Cu(100), with half a layer of Cl in fourfold hollows (c(2×2)), RuO4 adsorbed, 1.01 nm² cell / r2SCAN+rVV10 (remark: not checked against measurements) / molecular adsorption energy (negative if bound): -0.36 eV
bare (100) face of TiN, Mo(CO)6 adsorbed on a full inhibitor layer of 1,3-dimethylimidazol-2-ylidene (bound by IMe → C5H7N2* + ½ H2; 3.4 per nm²), less one molecule per cell,, simulation cell cross-section 1.78 nm² / r2SCAN+rVV10 (remark: not checked against measurements) / molecular adsorption energy (negative if bound): -1.08 eV
Ru(0001) (clean surface), H2O adsorbed on a full inhibitor layer of chlorotrimethylsilane (bound by SiMe3Cl → SiC3H8Cl* + ½ H2; 2.5 per nm²), simulation cell cross-section 1.57 nm² / r2SCAN+rVV10 (remark: this method missed its lab check on layers' densities and losses; includes a rearrangement of the surface; some of the layer's molecules broke further as it was packed) / molecular adsorption energy (negative if bound): -0.59 eV
bare W(110), tetrakis(dimethylamido)hafnium adsorbed on a full inhibitor layer of CF3C2H4SH (bound by CF3C2H4SH → C3H4SF3* + ½ H2; 6.1 per nm²), less one molecule per cell,, 1.48 nm² cell / optB88-vdW//r2SCAN+rVV10 (remark: not checked against measurements; the reference layer relaxed to a lower form) / molecular adsorption energy (negative if bound): -0.83 eV
a-HfO2 (F coverage: 6.7 nm⁻²), MoO2Cl2 adsorbed on a full inhibitor layer of (dimethylamino)trimethylsilane (bound by SiMe3(NMe2) + F* → C2H6N* + SiC3H9F; 2.5 per nm²), simulation cell cross-section 1.19 nm² / optB88-vdW//r2SCAN+rVV10 (remark: not checked against measurements; includes a rearrangement of the surface; one patch of a glass that a learned potential made; the slab has a lower form) / molecular adsorption energy (negative if bound): -1.22 eV
Si(100)-(2×1), with one H on each dimer atom, carrying the product of Mo(PhEt)2 → Mo(PhEt)* + PhEt (with further changes of bonds), H2 adsorbed, simulation cell cross-section 1.18 nm² / ωB97M-V//r2SCAN+rVV10 (remark: not checked against measurements; the precursor's own reaction is doubtful) / molecular adsorption energy (negative if bound): -0.12 eV
a-MoO3 with 4.1 OH/nm² (Mo native oxide model), bis(ethylcyclopentadienyl)ruthenium adsorbed on a full inhibitor layer of ethanol (bound by EtOH + OH* → C2H5O* + H2O; 3.4 per nm²), less one molecule per cell,, simulation cell cross-section 1.46 nm² / HSE06-D3(BJ)//r2SCAN+rVV10 (remark: not checked against measurements; one patch of a glass that a learned potential made; the adsorbed precursor is ionized, so this holds only at about one per cell) / molecular adsorption energy (negative if bound): -1.28 eV
amorphous TiO2 with 4.1 OH per nm², tetrakis(dimethylamido)titanium adsorbed on a full inhibitor layer of acetylacetone (enol) (bound by Hacac + OH* → C5H7O2* + H2O; 2.0 per nm²), less one molecule per cell,, 1.46 nm² cell / rev-vdW-DF2//r2SCAN+rVV10 (remark: not checked against measurements; one patch of a glass that a learned potential made) / molecular adsorption energy (negative if bound): -0.73 eV
bare cubic TaN(100), distorted, tricarbonyl(2,3-dimethylbutadiene)ruthenium adsorbed, simulation cell cross-section 1.54 nm² / rev-vdW-DF2//r2SCAN+rVV10 (remark: not checked against measurements; a structure isn't fully relaxed; includes a rearrangement of the surface; its electronic state is in doubt; the adsorbed molecule has a nearly broken bond; the ideal slab's distortion is peculiar to this cell) / molecular adsorption energy (negative if bound): -2.61 eV
amorphous Si3N4 with 4.3 NH2 and 4.3 NH per nm², tetrakis(dimethylamido)hafnium adsorbed on a full inhibitor layer of benzoic acid (bound by PhCOOH + NH2* → C7H5O2* + NH3; 4.3 per nm²), less one molecule per cell,, 1.16 nm² cell / optB88-vdW//r2SCAN+rVV10 (remark: not checked against measurements; one patch of a glass that a learned potential made; the slab has a lower form) / molecular adsorption energy (negative if bound): -1.00 eV
OH-terminated amorphous SiO2 (4.1 OH nm⁻²), HfCl4 adsorbed on a full inhibitor layer of phenylphosphonic acid (bound by PhPO3H2 + OH* → PC6H6O3* + H2O; 3.4 per nm²), simulation cell cross-section 1.45 nm² / optB88-vdW//r2SCAN+rVV10 (remark: not checked against measurements; includes a rearrangement of the surface; one patch of a glass that a learned potential made; the slab has a lower form) / molecular adsorption energy (negative if bound): -1.50 eV
hydroxylated m-ZrO2(-111) with 4.5 × 10¹⁴ bridging OH/cm², tricarbonyl(cycloheptatriene)molybdenum adsorbed, simulation cell cross-section 1.33 nm² / rev-vdW-DF2//r2SCAN+rVV10 (remark: not checked against measurements; a lower, reacted state exists; includes a rearrangement of the surface) / molecular adsorption energy (negative if bound): -0.87 eV
amorphous WO3 with 4.1 OH·nm⁻² representing the native oxide on tungsten, following the surface reaction O-H* + MoOF4 → O-MoOF3* + HF, H2 adsorbed, simulation cell cross-section 1.46 nm² / r2SCAN+rVV10 (remark: not checked against measurements; one patch of a glass that a learned potential made; the precursor's own reaction is doubtful) / molecular adsorption energy (negative if bound): -0.12 eV
bare NiSi(010), in the setting Pnma, whose b is the shortest axis, tricarbonyl(2,3-dimethylbutadiene)ruthenium adsorbed, 1.13 nm² cell / RPBE//r2SCAN+rVV10 (remark: not checked against measurements; a lower, reacted state exists; includes a rearrangement of the surface; the slab has a lower form) / molecular adsorption energy (negative if bound): 0.80 eV
OH-terminated hexagonal La2O3(0001) at a coverage of 10.0 OH nm⁻², tetrakis(dimethylamido)hafnium adsorbed on a full inhibitor layer of butanethiol (bound by BuSH + OH* → C4H9S* + H2O; 5.8 per nm²), less one molecule per cell,, simulation cell cross-section 1.20 nm² / rev-vdW-DF2//r2SCAN+rVV10 (remark: not checked against measurements; the slab has a lower form; the surface has many forms, and lower ones may exist) / molecular adsorption energy (negative if bound): -0.62 eV
bare C54-TiSi2(001), MoO2Cl2 adsorbed on a full inhibitor layer of bis(dimethylamino)dimethylsilane (bound by SiMe2(NMe2)2 → SiC4H12N* + C2H6N*; 1.3 per nm²), less one molecule per cell,, 1.57 nm² cell / rev-vdW-DF2//r2SCAN+rVV10 (remark: not checked against measurements; its electronic state is in doubt; the slab has a lower form) / molecular adsorption energy (negative if bound): -4.73 eV
Mo(110), with half a layer of O in threefold hollows (2×1), bis(ethylcyclopentadienyl)ruthenium adsorbed on a full inhibitor layer of (dimethylamino)trimethylsilane (bound by SiMe3(NMe2) → SiC3H9* + C2H6N*; 1.1 per nm²), 1.82 nm² cell / r2SCAN+rVV10 (remark: not checked against measurements) / molecular adsorption energy (negative if bound): -0.92 eV
bare WC(0001), ending in W, (cyclopentadienyl)tris(dimethylamido)hafnium adsorbed, 0.88 nm² cell / optB88-vdW//r2SCAN+rVV10 (remark: not checked against measurements) / molecular adsorption energy (negative if bound): -3.13 eV
OH-terminated amorphous Ta2O5 (4.7 OH nm⁻²), MoCl5 adsorbed on a full inhibitor layer of trimethoxy(propyl)silane (bound by Si(nPr)(OMe)3 + H* → SiC5H13O2* + CH4O; 1.6 per nm²), simulation cell cross-section 1.27 nm² / HSE06-D3(BJ)//r2SCAN+rVV10 (remark: not checked against measurements; one patch of a glass that a learned potential made; the slab has a lower form) / molecular adsorption energy (negative if bound): -1.30 eV
amorphous Al2O3 with adsorbed O-Ru(EtCp)* (OH density 7.2 per nm²) from the reaction of Ru(EtCp)(NC4H4) with O-H* that releases pyrrole (C4H4NH), H2 adsorbed, simulation cell cross-section 1.11 nm² / r2SCAN+rVV10 (remark: not checked against measurements; one patch of a glass that a learned potential made; the precursor's own reaction is doubtful; the reference surface relaxed to a lower form; the slab has a lower form) / molecular adsorption energy (negative if bound): -0.30 eV
disordered RuO2 layer on Ru(0001), with 3.8 OH per nm² (a model of ruthenium's native oxide), MoCl5 adsorbed on a full inhibitor layer of butanethiol (bound by BuSH + OH* → C4H9S* + H2O; 3.8 per nm²), less one molecule per cell,, simulation cell cross-section 1.57 nm² / rev-vdW-DF2//r2SCAN+rVV10 (remark: not checked against measurements; it binds more strongly between the inhibitors; its electronic state is in doubt; one patch of a glass that a learned potential made; the adsorbed precursor is ionized, so this holds only at about one per cell; the reference layer relaxed to a lower form) / molecular adsorption energy (negative if bound): -1.00 eV
Si0.5Ge0.5(100) with Si-OH and Ge-H on every dimer, zigzagging between the two sides of the row, MoCl5 adsorbed on a full inhibitor layer of (dimethylamino)trimethylsilane (bound by SiMe3(NMe2) + H* → SiC3H9* + C2H7N; 3.3 per nm²), simulation cell cross-section 1.22 nm² / HSE06-D3(BJ)//r2SCAN+rVV10 (remark: not checked against measurements; its electronic state is in doubt; one random arrangement of the alloy) / molecular adsorption energy (negative if bound): -0.69 eV
bare CoSi2(111) slab with a Si-Co-Si top trilayer, aniline adsorbed, simulation cell cross-section 1.10 nm² / optB88-vdW//r2SCAN+rVV10 (remark: not checked against measurements) / molecular adsorption energy (negative if bound): -1.08 eV
Pt(111) (clean surface), H2O adsorbed on a full inhibitor layer of bis(dimethylamino)dimethylsilane (bound by SiMe2(NMe2)2 → SiC6H17N2* + ½ H2; 1.2 per nm²), simulation cell cross-section 1.67 nm² / r2SCAN+rVV10 (remark: this method missed its lab check on layers' densities and losses) / molecular adsorption energy (negative if bound): -0.56 eV